Relaxed structures from a DFT study of Si on Hf's site next to interstitial Li in HfO2 (P21/c)

They can include metastable forms and reference structures, such as a clean host or a free molecule. Learned potentials proposed many of the starting structures, and made any amorphous part.

A periodic cell (Hf47LiO96Si, charge +1), relaxed in HSE06:
145
Lattice="-4.2463 10.3485 -5.2284 4.2463 10.3485 5.2284 11.134 -5.1742 -5.2284" pbc="T T T"
Hf 7.67 7.52 -8.934
O 6.02 6.577 -8.174
O 6.705 3.95 -7.855
Li 8.387 4.931 -7.915
O 6.687 9.094 -7.723
O 8.515 1.724 -7.059
O 3.414 6.871 -7.048
O 8.262 6.597 -6.868
Hf 5.187 2.89 -6.82
Hf 5.158 7.923 -6.788
Hf -0.013 7.962 -6.765
Hf 7.334 0.236 -6.309
Hf 2.233 5.387 -6.313
Hf 2.245 10.553 -6.331
Hf 7.327 10.558 -6.308
O 9.045 -0.865 -6.031
O 3.981 4.296 -5.994
O 8.896 4.378 -5.97
O 8.998 9.388 -5.99
O -1.188 9.46 -6.01
O 3.935 9.454 -6.023
Si 7.521 5.457 -5.709
O 10.931 -3.86 -5.411
O 6.039 6.429 -5.424
O 10.88 11.651 -5.357
O 10.896 1.329 -5.344
O 5.799 1.464 -5.341
O 0.666 6.493 -5.332
O 10.874 6.474 -5.325
O 0.635 11.665 -5.339
O 5.77 11.672 -5.338
O 6.476 4.052 -5.163
O 1.137 8.999 -5.116
O 6.218 8.997 -5.101
O 3.022 6.091 -4.451
O 8.096 0.909 -4.445
O 2.951 11.232 -4.439
O 8.091 11.224 -4.438
O 8.134 6.035 -4.275
O -2.23 11.14 -4.323
Hf -0.39 10.133 -4.173
Hf 9.799 15.33 -4.168
Hf 9.78 -0.212 -4.136
Hf 9.894 4.94 -4.069
Hf 4.7 4.968 -4.149
Hf 4.658 10.134 -4.148
Hf 9.798 10.126 -4.14
Hf 12.032 2.343 -3.695
Hf 6.941 2.409 -3.706
Hf 1.783 7.54 -3.69
Hf 6.893 7.62 -3.652
Hf 12.035 7.554 -3.691
Hf 1.769 12.72 -3.689
Hf 6.911 12.722 -3.691
Hf 11.99 12.706 -3.736
O 8.568 -1.647 -3.384
O 3.499 3.498 -3.397
O 8.665 3.463 -3.395
O 8.617 8.644 -3.383
O -1.682 8.705 -3.36
O 3.478 8.654 -3.385
O 3.475 13.819 -3.404
O 8.591 13.855 -3.418
O -1.708 13.725 -3.327
O 5.332 6.457 -2.765
O 5.35 1.273 -2.734
O 10.455 1.254 -2.722
O 10.465 6.429 -2.701
O 0.172 6.46 -2.717
O 0.172 11.585 -2.713
O 5.337 11.613 -2.727
O 10.456 11.609 -2.745
O 5.333 16.78 -2.715
O 5.789 -1.252 -2.495
O 0.677 3.935 -2.5
O 5.82 3.932 -2.524
O 10.968 3.907 -2.49
O 0.663 9.085 -2.505
O 5.811 9.105 -2.495
O 10.932 9.1 -2.495
O 0.614 14.22 -2.474
O 5.804 14.271 -2.492
O 2.532 1.699 -1.805
O 7.658 1.713 -1.831
O 12.78 1.674 -1.824
O 2.524 6.855 -1.816
O 7.62 6.931 -1.766
O 12.778 6.891 -1.819
O 2.514 12.047 -1.82
O 7.685 12.084 -1.828
O 2.513 17.224 -1.825
Hf -0.896 2.809 -1.538
Hf 4.242 2.799 -1.532
Hf 9.369 2.8 -1.509
Hf -0.93 7.977 -1.515
Hf 4.234 7.977 -1.515
Hf 9.361 7.996 -1.496
Hf -0.96 13.089 -1.488
Hf 4.237 13.152 -1.527
Hf 1.339 0.192 -1.105
Hf 1.328 5.382 -1.079
Hf 6.465 5.399 -1.078
Hf 11.591 5.401 -1.068
Hf 1.336 10.56 -1.091
Hf 6.485 10.603 -1.093
Hf 1.326 15.722 -1.099
O 3.02 4.249 -0.754
O 8.173 4.301 -0.797
O 13.297 4.292 -0.819
O 3.03 9.455 -0.791
O 8.195 9.511 -0.792
O 3.042 14.636 -0.795
O 4.873 6.485 -0.117
O 9.995 6.528 -0.101
O 4.891 11.684 -0.12
O 0.206 3.821 0.122
O 5.355 3.833 0.122
O 10.483 3.847 0.117
O 0.185 9 0.096
O 5.363 9.016 0.103
O 10.489 9.061 0.125
O 0.209 14.163 0.105
O 5.375 14.199 0.119
O 0.248 19.34 0.054
O 2.061 6.007 0.818
O 7.199 6.045 0.804
O 12.299 6.061 0.777
O 2.06 11.214 0.798
O 7.21 11.252 0.796
O 2.082 16.411 0.777
Hf 3.757 4.901 1.116
Hf 8.921 4.964 1.093
Hf 3.797 10.133 1.079
Hf 8.915 10.156 1.101
Hf 3.791 15.319 1.081
Hf 6.013 7.538 1.517
Hf 11.147 7.561 1.538
Hf 6.024 12.733 1.531
O 2.607 8.621 1.8
O 7.73 8.652 1.815
O 2.608 13.819 1.808
O 4.45 6.403 2.489
O 4.461 11.611 2.475
O 4.922 9.092 2.706
Hf 3.349 7.972 3.684

A periodic cell (Hf47LiO96Si, charge -1), relaxed in HSE06:
145
Lattice="-4.2463 10.3485 -5.2284 4.2463 10.3485 5.2284 11.134 -5.1742 -5.2284" pbc="T T T"
Hf 7.792 7.553 -8.937
O 6.214 6.428 -7.961
O 6.694 3.924 -7.75
O 6.69 9.084 -7.728
O 8.524 1.722 -7.05
O 3.429 6.844 -7.054
O 8.511 6.896 -7.044
Hf 5.124 2.799 -6.761
Hf 5.132 7.959 -6.755
Hf -0.017 7.965 -6.749
Hf 7.343 0.221 -6.314
Hf 2.229 5.383 -6.302
Hf 7.342 5.386 -6.32
Hf 2.232 10.511 -6.3
Hf 7.345 10.559 -6.314
O -1.168 9.542 -6.07
O 9.051 -0.882 -6.032
O 3.906 4.238 -5.96
O 9.062 4.315 -6.038
O 3.965 9.456 -6.028
O 9.058 9.478 -6.018
O 5.772 1.329 -5.371
O 10.891 11.689 -5.352
O 10.885 -3.845 -5.346
O 10.868 1.349 -5.341
O 0.637 6.472 -5.343
O 5.767 6.482 -5.333
O 10.883 6.512 -5.322
O 5.798 11.68 -5.343
O 6.249 3.826 -5.169
O 0.824 11.55 -5.181
O 1.121 8.956 -5.128
O 6.275 8.998 -5.117
O 8.106 0.873 -4.44
O 8.086 6.041 -4.428
O 2.979 6.069 -4.438
O -2.165 11.227 -4.437
O 8.096 11.234 -4.429
O 3.09 11.265 -4.415
Hf -0.407 10.182 -4.163
Hf 9.791 -0.224 -4.137
Hf 4.706 4.939 -4.11
Hf 9.802 4.95 -4.133
Hf 4.701 10.134 -4.133
Hf 9.8 10.136 -4.135
Hf 9.802 15.312 -4.146
Hf 6.906 2.376 -3.716
Hf 12.02 2.36 -3.703
Hf 1.784 7.536 -3.705
Hf 6.906 7.538 -3.693
Hf 12.011 7.542 -3.695
Hf 1.785 12.703 -3.68
Hf 6.905 12.723 -3.694
Hf 12.037 12.735 -3.707
O 8.616 -1.717 -3.405
O 8.686 3.409 -3.436
O -1.627 8.64 -3.439
O 3.491 8.646 -3.411
O 8.619 8.64 -3.408
O -1.639 13.819 -3.41
O 3.523 13.816 -3.4
O 8.615 13.827 -3.401
O 3.336 3.567 -3.312
O 5.538 1.109 -2.789
O 10.456 1.242 -2.721
O 10.443 6.425 -2.715
O 0.181 6.459 -2.738
O 5.297 6.465 -2.726
O 0.175 11.619 -2.678
O 5.357 11.605 -2.716
O 10.466 11.609 -2.74
O 5.33 16.761 -2.716
O 6.008 4.028 -2.633
O 5.814 -1.345 -2.472
O 10.956 3.921 -2.493
O 0.611 3.959 -2.521
O 0.684 9.115 -2.513
O 5.817 9.097 -2.488
O 10.925 9.093 -2.486
O 0.657 14.255 -2.467
O 5.833 14.261 -2.489
O 12.773 1.703 -1.822
O 2.258 1.9 -1.782
O 2.498 6.894 -1.814
O 7.641 6.901 -1.816
O 12.761 6.885 -1.813
O 7.662 12.044 -1.816
O 2.524 12.051 -1.803
O 2.499 17.241 -1.807
O 7.602 1.802 -1.734
Si 3.576 2.979 -1.666
Hf -0.9 8.002 -1.551
Hf -0.903 2.802 -1.535
Hf 9.365 2.807 -1.516
Hf 4.227 7.979 -1.532
Hf 9.354 7.98 -1.514
Hf -0.9 13.15 -1.515
Hf 4.233 13.158 -1.543
Li 5.722 2.698 -1.23
Hf 1.316 0.206 -1.078
Hf 1.265 5.434 -1.089
Hf 6.448 5.39 -1.099
Hf 11.586 5.388 -1.083
Hf 1.317 10.568 -1.08
Hf 6.474 10.562 -1.078
Hf 1.316 15.733 -1.094
O 2.94 4.306 -0.803
O 8.208 4.334 -0.81
O 13.307 4.289 -0.798
O 3.035 9.471 -0.801
O 8.179 9.478 -0.788
O 3.031 14.645 -0.805
O 4.877 6.511 -0.123
O 10.03 6.516 -0.106
O 4.876 11.668 -0.131
O 0.221 3.847 0.111
O 10.5 3.846 0.121
O 0.239 9.02 0.108
O 5.363 9.02 0.115
O 10.498 9.023 0.13
O 0.23 14.196 0.13
O 5.331 14.186 0.099
O 0.249 19.377 0.1
O 5.526 3.95 0.249
O 12.339 6.048 0.796
O 2.075 6.059 0.785
O 7.249 6.11 0.789
O 2.057 11.216 0.803
O 7.206 11.262 0.837
O 2.059 16.397 0.797
Hf 3.828 4.929 1.062
Hf 8.918 4.966 1.086
Hf 3.769 10.114 1.077
Hf 8.945 10.137 1.115
Hf 3.767 15.319 1.079
Hf 6.029 7.546 1.52
Hf 11.143 7.538 1.538
Hf 5.92 12.714 1.469
O 2.602 8.628 1.814
O 7.732 8.653 1.831
O 2.584 13.808 1.804
O 4.45 6.415 2.482
O 4.38 11.592 2.458
O 4.918 9.093 2.728
Hf 3.35 7.969 3.691

A periodic cell (Hf47LiO96Si, charge +1), relaxed in DD-r2SCAN (22% exact exchange):
145
Lattice="-4.2408 10.328 -5.2028 4.2408 10.328 5.2028 11.0645 -5.164 -5.2028" pbc="T T T"
Hf 7.61 7.507 -8.894
O 5.969 6.559 -8.125
Li 8.331 4.921 -7.874
O 6.657 3.946 -7.816
O 6.639 9.077 -7.691
O 8.442 1.738 -7.011
O 3.366 6.876 -6.998
Hf 5.145 2.882 -6.785
O 8.204 6.595 -6.824
Hf 5.116 7.905 -6.753
Hf -0.03 7.944 -6.734
Hf 7.28 0.233 -6.282
Hf 2.202 5.374 -6.285
Hf 2.216 10.531 -6.302
Hf 7.272 10.534 -6.28
O 8.999 -0.844 -6.02
O 3.955 4.306 -5.983
O 8.84 4.381 -5.952
O 8.949 9.386 -5.977
O -1.186 9.458 -5.998
O 3.913 9.455 -6.011
Si 7.468 5.444 -5.679
O 10.859 -3.851 -5.381
O 5.991 6.412 -5.395
O 10.822 1.33 -5.314
O 5.749 1.461 -5.312
O 0.641 6.483 -5.304
O 10.8 6.463 -5.296
O 0.614 11.647 -5.312
O 10.806 11.63 -5.329
O 5.722 11.651 -5.309
O 6.435 4.04 -5.144
O 1.123 8.981 -5.098
O 6.18 8.976 -5.082
O 8.031 0.89 -4.409
O 2.982 6.063 -4.416
O 2.91 11.191 -4.401
O 8.025 11.182 -4.4
O -2.235 11.109 -4.297
O 8.071 6.006 -4.241
Hf -0.396 10.117 -4.156
Hf 9.724 -0.207 -4.117
Hf 4.668 4.962 -4.132
Hf 4.626 10.118 -4.127
Hf 9.741 10.109 -4.121
Hf 9.744 15.302 -4.147
Hf 9.837 4.934 -4.049
Hf 11.963 2.343 -3.68
Hf 6.896 2.408 -3.69
Hf 1.763 7.529 -3.674
Hf 11.964 7.543 -3.676
Hf 1.749 12.7 -3.673
Hf 6.867 12.701 -3.675
Hf 11.921 12.685 -3.719
Hf 6.851 7.607 -3.637
O 8.53 -1.66 -3.384
O 8.627 3.438 -3.396
O 3.486 3.474 -3.399
O 3.466 8.619 -3.386
O 8.582 8.605 -3.386
O -1.676 8.68 -3.355
O 3.463 13.773 -3.407
O 8.557 13.807 -3.42
O -1.699 13.686 -3.326
O 5.312 1.27 -2.719
O 10.391 1.251 -2.706
O 0.157 6.447 -2.701
O 5.295 6.442 -2.749
O 10.401 6.416 -2.684
O 0.159 11.56 -2.698
O 5.297 11.589 -2.71
O 10.393 11.586 -2.728
O 5.295 16.745 -2.7
O 5.762 -1.247 -2.489
O 0.674 3.93 -2.495
O 5.792 3.928 -2.518
O 10.915 3.902 -2.484
O 0.66 9.069 -2.498
O 5.783 9.091 -2.489
O 10.88 9.084 -2.49
O 0.611 14.193 -2.47
O 5.776 14.245 -2.487
O 2.505 1.713 -1.786
O 7.604 1.73 -1.807
O 12.701 1.69 -1.801
O 2.494 6.86 -1.792
O 12.698 6.897 -1.795
O 2.484 12.043 -1.795
O 7.63 12.079 -1.804
O 2.484 17.209 -1.803
O 7.566 6.936 -1.742
Hf -0.893 2.8 -1.533
Hf 4.22 2.791 -1.527
Hf 9.323 2.792 -1.503
Hf -0.928 7.96 -1.507
Hf 4.211 7.958 -1.509
Hf 9.315 7.976 -1.49
Hf -0.963 13.058 -1.484
Hf 4.214 13.124 -1.521
Hf 1.33 0.191 -1.104
Hf 1.316 5.369 -1.075
Hf 6.43 5.385 -1.076
Hf 11.533 5.387 -1.064
Hf 1.327 10.537 -1.087
Hf 6.45 10.579 -1.089
Hf 1.314 15.687 -1.097
O 3.017 4.259 -0.768
O 8.147 4.313 -0.812
O 13.246 4.303 -0.833
O 3.029 9.457 -0.806
O 8.169 9.513 -0.81
O 3.039 14.627 -0.81
O 4.843 6.474 -0.114
O 9.943 6.517 -0.097
O 4.862 11.664 -0.116
O 0.255 19.3 0.049
O 0.212 3.812 0.114
O 5.337 3.826 0.114
O 10.44 3.837 0.11
O 0.192 8.984 0.089
O 5.346 8.997 0.095
O 10.447 9.039 0.118
O 0.216 14.134 0.098
O 5.355 14.17 0.111
O 2.041 5.978 0.828
O 7.155 6.014 0.814
O 12.233 6.031 0.79
O 2.04 11.173 0.81
O 7.166 11.212 0.806
O 2.062 16.362 0.787
Hf 3.746 4.897 1.108
Hf 8.884 4.957 1.086
Hf 3.785 10.117 1.072
Hf 8.879 10.141 1.092
Hf 3.778 15.293 1.075
Hf 5.989 7.528 1.506
Hf 11.098 7.549 1.528
Hf 5.999 12.711 1.52
O 2.615 8.585 1.772
O 7.713 8.618 1.786
O 2.615 13.773 1.78
O 4.431 6.389 2.479
O 4.442 11.587 2.466
O 4.913 9.077 2.686
Hf 3.347 7.953 3.664

A periodic cell (Hf47LiO96Si, charge -1), relaxed in DD-r2SCAN (22% exact exchange):
145
Lattice="-4.2408 10.328 -5.2028 4.2408 10.328 5.2028 11.0645 -5.164 -5.2028" pbc="T T T"
Hf 7.725 7.542 -8.895
O 6.155 6.413 -7.918
O 6.645 3.919 -7.716
O 6.641 9.069 -7.696
O 8.448 1.741 -6.998
O 3.379 6.849 -7.003
O 8.434 6.901 -6.993
Hf 5.081 2.79 -6.728
Hf -0.036 7.948 -6.715
Hf 5.089 7.94 -6.721
Hf 7.287 0.218 -6.284
Hf 2.197 5.37 -6.27
Hf 7.285 5.373 -6.289
Hf 2.203 10.489 -6.27
Hf 7.289 10.535 -6.284
O -1.165 9.548 -6.061
O 9.005 -0.858 -6.021
O 9.013 4.327 -6.025
O 3.945 9.458 -6.016
O 9.01 9.48 -6.006
O 3.881 4.246 -5.944
O 10.809 -3.835 -5.315
O 5.721 1.329 -5.338
O 10.792 1.35 -5.309
O 0.612 6.463 -5.311
O 5.717 6.471 -5.302
O 10.808 6.501 -5.291
O 5.748 11.659 -5.311
O 10.815 11.668 -5.32
O 0.804 11.53 -5.153
O 6.209 3.817 -5.145
O 1.106 8.939 -5.107
O 6.238 8.978 -5.096
O 8.042 0.855 -4.403
O 2.937 6.039 -4.399
O 8.021 6.011 -4.389
O -2.181 11.187 -4.4
O 3.049 11.222 -4.372
O 8.029 11.191 -4.389
Hf 9.733 -0.219 -4.116
Hf 4.671 4.932 -4.087
Hf 9.743 4.944 -4.111
Hf 4.67 10.116 -4.112
Hf 9.742 10.12 -4.113
Hf -0.417 10.166 -4.143
Hf 9.743 15.285 -4.126
Hf 6.86 2.374 -3.697
Hf 11.949 2.36 -3.685
Hf 1.763 7.527 -3.687
Hf 6.86 7.526 -3.675
Hf 11.94 7.531 -3.677
Hf 1.764 12.682 -3.662
Hf 6.859 12.701 -3.677
Hf 11.965 12.713 -3.69
O 8.578 -1.733 -3.407
O 8.644 3.386 -3.434
O -1.616 8.604 -3.441
O 3.479 8.609 -3.411
O 8.582 8.603 -3.408
O -1.629 13.774 -3.41
O 3.509 13.769 -3.4
O 8.577 13.78 -3.402
O 3.317 3.545 -3.303
O 5.5 1.107 -2.769
O 10.391 1.238 -2.703
O 0.165 6.446 -2.72
O 5.259 6.448 -2.707
O 10.378 6.41 -2.697
O 0.16 11.594 -2.661
O 5.317 11.581 -2.697
O 10.401 11.584 -2.721
O 5.289 16.728 -2.696
O 5.973 4.02 -2.618
O 5.784 -1.339 -2.465
O 10.901 3.916 -2.486
O 0.605 3.956 -2.515
O 0.68 9.1 -2.505
O 5.788 9.081 -2.48
O 10.871 9.077 -2.479
O 0.652 14.229 -2.46
O 5.803 14.236 -2.482
O 12.691 1.72 -1.795
O 2.216 1.921 -1.754
O 2.466 6.901 -1.787
O 7.586 6.907 -1.79
O 12.679 6.893 -1.786
O 2.491 12.049 -1.775
O 7.606 12.039 -1.79
O 2.465 17.231 -1.777
O 7.551 1.814 -1.708
Si 3.541 2.975 -1.655
Hf -0.9 2.794 -1.527
Hf 9.316 2.799 -1.508
Hf -0.9 7.985 -1.543
Hf 4.203 7.96 -1.523
Hf 9.306 7.962 -1.506
Hf -0.9 13.121 -1.507
Hf 4.209 13.13 -1.536
Li 5.681 2.684 -1.223
Hf 1.305 0.204 -1.076
Hf 1.25 5.422 -1.084
Hf 6.414 5.375 -1.093
Hf 11.525 5.374 -1.078
Hf 1.306 10.544 -1.076
Hf 6.437 10.538 -1.073
Hf 1.304 15.699 -1.089
O 2.937 4.321 -0.819
O 8.182 4.346 -0.822
O 13.254 4.301 -0.813
O 3.032 9.472 -0.815
O 8.15 9.479 -0.8
O 3.028 14.639 -0.82
O 4.848 6.501 -0.116
O 9.975 6.506 -0.099
O 4.844 11.647 -0.125
O 0.227 3.838 0.106
O 10.457 3.836 0.116
O 0.243 9 0.102
O 5.343 9.001 0.11
O 10.453 9.005 0.125
O 0.236 14.166 0.124
O 5.31 14.157 0.093
O 0.254 19.337 0.094
O 5.506 3.941 0.242
O 2.053 6.029 0.798
O 12.267 6.016 0.809
O 7.204 6.08 0.804
O 2.033 11.173 0.818
O 2.034 16.343 0.813
O 7.16 11.226 0.852
Hf 3.812 4.922 1.057
Hf 8.88 4.96 1.082
Hf 3.754 10.097 1.072
Hf 8.906 10.122 1.112
Hf 3.752 15.293 1.074
Hf 6.001 7.535 1.513
Hf 11.092 7.527 1.53
Hf 5.889 12.693 1.462
O 2.609 8.59 1.787
O 7.712 8.618 1.805
O 2.593 13.758 1.775
O 4.429 6.4 2.475
O 4.358 11.566 2.451
O 4.907 9.078 2.709
Hf 3.346 7.95 3.673

A periodic cell (Hf47LiO96Si, charge +1), relaxed in r2SCAN:
145
Lattice="-4.2421 10.3633 -5.2226 4.2421 10.3633 5.2226 11.0983 -5.1817 -5.2226" pbc="T T T"
Hf 7.641 7.529 -8.93
O 5.994 6.58 -8.157
Li 8.368 4.939 -7.908
O 6.687 3.964 -7.84
O 6.67 9.11 -7.719
O 8.473 1.745 -7.034
O 3.386 6.9 -7.022
O 8.241 6.625 -6.853
Hf 5.169 2.898 -6.808
Hf 5.141 7.936 -6.778
Hf -0.019 7.976 -6.757
Hf 7.304 0.239 -6.307
Hf 2.214 5.398 -6.31
Hf 2.23 10.571 -6.328
Hf 7.296 10.576 -6.305
O 9.027 -0.846 -6.046
O 3.97 4.322 -6.009
O 8.875 4.393 -5.978
O 8.977 9.42 -6.002
O -1.181 9.492 -6.024
O 3.931 9.488 -6.038
Si 7.495 5.463 -5.704
O 10.888 -3.864 -5.404
O 6.011 6.434 -5.421
O 10.835 11.67 -5.351
O 10.852 1.335 -5.337
O 5.766 1.466 -5.334
O 0.647 6.506 -5.326
O 10.831 6.486 -5.318
O 0.621 11.687 -5.334
O 5.74 11.692 -5.331
O 6.456 4.048 -5.162
O 1.138 9.011 -5.116
O 6.205 9.005 -5.1
O 8.057 0.892 -4.422
O 2.996 6.082 -4.429
O 2.926 11.228 -4.416
O 8.052 11.22 -4.415
O 8.1 6.026 -4.257
O -2.23 11.149 -4.315
Hf -0.387 10.147 -4.171
Hf 9.774 15.351 -4.16
Hf 9.754 -0.213 -4.132
Hf 9.871 4.946 -4.061
Hf 4.684 4.973 -4.145
Hf 4.645 10.148 -4.142
Hf 9.772 10.139 -4.135
Hf 11.995 2.346 -3.695
Hf 6.915 2.412 -3.705
Hf 1.771 7.55 -3.689
Hf 6.87 7.629 -3.653
Hf 11.996 7.564 -3.691
Hf 1.758 12.738 -3.688
Hf 6.887 12.739 -3.69
Hf 11.952 12.724 -3.735
O 8.553 -1.667 -3.402
O 3.498 3.484 -3.415
O 8.65 3.451 -3.411
O 3.477 8.648 -3.402
O 8.605 8.634 -3.401
O -1.672 8.706 -3.373
O 3.475 13.82 -3.422
O 8.581 13.853 -3.435
O -1.698 13.735 -3.342
O 5.308 6.463 -2.763
O 5.325 1.273 -2.731
O 10.415 1.255 -2.719
O 10.426 6.437 -2.695
O 0.159 6.468 -2.713
O 0.161 11.6 -2.71
O 5.31 11.627 -2.723
O 10.417 11.626 -2.741
O 5.307 16.802 -2.712
O 5.782 -1.251 -2.496
O 0.683 3.944 -2.502
O 5.812 3.941 -2.524
O 10.949 3.916 -2.489
O 0.67 9.101 -2.505
O 5.804 9.122 -2.497
O 10.912 9.117 -2.497
O 0.62 14.242 -2.475
O 5.796 14.295 -2.494
O 2.515 1.72 -1.791
O 7.625 1.737 -1.811
O 12.734 1.696 -1.805
O 2.505 6.884 -1.796
O 12.732 6.921 -1.798
O 2.495 12.085 -1.8
O 7.652 12.121 -1.809
O 2.493 17.268 -1.807
O 7.589 6.959 -1.748
Hf -0.891 2.815 -1.537
Hf 4.234 2.805 -1.531
Hf 9.348 2.807 -1.507
Hf -0.926 7.992 -1.511
Hf 4.226 7.99 -1.513
Hf 9.34 8.009 -1.494
Hf -0.963 13.107 -1.488
Hf 4.228 13.174 -1.525
Hf 1.333 0.197 -1.11
Hf 1.32 5.393 -1.081
Hf 6.445 5.409 -1.082
Hf 11.559 5.411 -1.069
Hf 1.33 10.579 -1.093
Hf 6.465 10.621 -1.096
Hf 1.317 15.745 -1.103
O 3.024 4.275 -0.774
O 8.165 4.328 -0.817
O 13.276 4.318 -0.838
O 3.036 9.49 -0.812
O 8.187 9.545 -0.815
O 3.046 14.678 -0.815
O 4.851 6.497 -0.117
O 9.962 6.541 -0.099
O 4.87 11.705 -0.119
O 0.216 3.825 0.116
O 5.353 3.838 0.117
O 10.467 3.85 0.113
O 0.198 9.013 0.093
O 5.361 9.027 0.098
O 10.474 9.07 0.12
O 0.22 14.182 0.101
O 5.371 14.218 0.114
O 0.259 19.366 0.053
O 2.046 5.999 0.833
O 7.172 6.035 0.819
O 12.259 6.05 0.797
O 2.046 11.212 0.815
O 7.182 11.25 0.811
O 2.066 16.417 0.794
Hf 3.754 4.908 1.114
Hf 8.904 4.969 1.092
Hf 3.794 10.147 1.078
Hf 8.899 10.17 1.098
Hf 3.786 15.34 1.081
Hf 5.998 7.548 1.51
Hf 11.117 7.571 1.532
Hf 6.008 12.749 1.523
O 2.616 8.615 1.777
O 7.726 8.647 1.791
O 2.616 13.82 1.785
O 4.433 6.41 2.486
O 4.444 11.626 2.473
O 4.924 9.109 2.699
Hf 3.351 7.985 3.681

A periodic cell (Hf47LiO96Si, charge -1), relaxed in r2SCAN:
145
Lattice="-4.2421 10.3633 -5.2226 4.2421 10.3633 5.2226 11.0983 -5.1817 -5.2226" pbc="T T T"
Hf 7.756 7.563 -8.93
O 6.177 6.435 -7.95
O 6.676 3.933 -7.743
O 6.672 9.101 -7.723
O 8.48 1.747 -7.023
O 3.399 6.875 -7.026
O 8.467 6.925 -7.016
Hf 5.104 2.805 -6.753
Hf -0.025 7.979 -6.739
Hf 5.113 7.973 -6.745
Hf 7.313 0.224 -6.31
Hf 2.211 5.394 -6.297
Hf 7.311 5.396 -6.314
Hf 2.214 10.527 -6.294
Hf 7.313 10.576 -6.309
O 9.042 4.341 -6.05
O -1.16 9.579 -6.085
O 9.033 -0.861 -6.046
O 3.9 4.265 -5.973
O 3.961 9.492 -6.042
O 9.038 9.513 -6.031
O 5.74 1.334 -5.36
O 10.839 -3.847 -5.337
O 10.822 1.355 -5.332
O 0.618 6.486 -5.334
O 5.735 6.495 -5.325
O 10.838 6.524 -5.313
O 5.765 11.7 -5.334
O 10.845 11.709 -5.342
O 6.236 3.83 -5.163
O 0.804 11.575 -5.18
O 1.121 8.969 -5.124
O 6.263 9.008 -5.114
O 8.069 0.858 -4.418
O 8.048 6.032 -4.404
O 2.952 6.059 -4.413
O -2.176 11.227 -4.415
O 8.055 11.229 -4.403
O 3.061 11.26 -4.387
Hf -0.409 10.197 -4.156
Hf 9.764 -0.224 -4.13
Hf 4.691 4.945 -4.104
Hf 9.774 4.956 -4.125
Hf 4.687 10.147 -4.126
Hf 9.772 10.15 -4.127
Hf 9.774 15.333 -4.14
Hf 6.879 2.377 -3.715
Hf 11.98 2.362 -3.701
Hf 1.771 7.546 -3.702
Hf 6.88 7.547 -3.691
Hf 11.972 7.552 -3.692
Hf 1.77 12.722 -3.675
Hf 6.878 12.74 -3.693
Hf 11.998 12.753 -3.705
O -1.615 8.634 -3.456
O 8.601 -1.739 -3.422
O 8.666 3.399 -3.449
O 3.49 8.639 -3.426
O 8.605 8.632 -3.423
O -1.629 13.82 -3.425
O 3.521 13.816 -3.415
O 8.601 13.826 -3.418
O 3.338 3.552 -3.323
O 5.505 1.116 -2.779
O 10.415 1.242 -2.715
O 10.402 6.432 -2.709
O 0.166 6.467 -2.733
O 5.27 6.471 -2.719
O 0.159 11.634 -2.673
O 5.329 11.62 -2.709
O 10.425 11.623 -2.734
O 5.302 16.785 -2.709
O 5.992 4.034 -2.626
O 5.804 -1.342 -2.473
O 10.933 3.93 -2.493
O 0.617 3.968 -2.521
O 0.689 9.132 -2.513
O 5.808 9.113 -2.488
O 10.903 9.109 -2.486
O 0.66 14.278 -2.465
O 5.823 14.286 -2.49
O 12.725 1.726 -1.8
O 2.238 1.918 -1.762
O 2.476 6.925 -1.791
O 7.607 6.93 -1.794
O 12.713 6.917 -1.79
O 2.501 12.091 -1.779
O 7.627 12.082 -1.795
O 2.475 17.289 -1.782
O 7.571 1.818 -1.714
Si 3.564 2.986 -1.663
Hf -0.898 2.808 -1.531
Hf 9.34 2.813 -1.512
Hf -0.897 8.016 -1.547
Hf 4.217 7.992 -1.527
Hf 9.331 7.995 -1.51
Hf -0.898 13.171 -1.509
Hf 4.222 13.18 -1.539
Li 5.717 2.7 -1.225
Hf 1.308 0.208 -1.081
Hf 1.255 5.444 -1.089
Hf 6.426 5.4 -1.099
Hf 11.55 5.398 -1.084
Hf 1.308 10.585 -1.081
Hf 6.452 10.579 -1.079
Hf 1.307 15.758 -1.093
O 2.949 4.337 -0.822
O 13.283 4.317 -0.818
O 8.197 4.359 -0.826
O 3.038 9.506 -0.82
O 8.168 9.512 -0.806
O 3.034 14.688 -0.824
O 4.855 6.524 -0.118
O 9.994 6.529 -0.102
O 4.852 11.687 -0.128
O 10.483 3.849 0.117
O 0.231 3.851 0.108
O 0.248 9.03 0.104
O 5.359 9.032 0.113
O 10.48 9.036 0.128
O 0.239 14.214 0.128
O 5.327 14.205 0.096
O 0.258 19.403 0.096
O 5.518 3.953 0.246
O 2.059 6.049 0.805
O 12.295 6.036 0.815
O 7.22 6.1 0.81
O 2.039 11.211 0.824
O 2.04 16.399 0.819
O 7.177 11.263 0.855
Hf 3.821 4.935 1.065
Hf 8.9 4.972 1.087
Hf 3.762 10.127 1.078
Hf 8.925 10.151 1.117
Hf 3.761 15.341 1.08
Hf 11.112 7.548 1.533
Hf 6.01 7.556 1.517
Hf 5.901 12.729 1.466
O 2.609 8.619 1.792
O 7.724 8.647 1.81
O 2.595 13.806 1.781
O 4.431 6.421 2.484
O 4.362 11.605 2.46
O 4.917 9.109 2.721
Hf 3.349 7.983 3.689
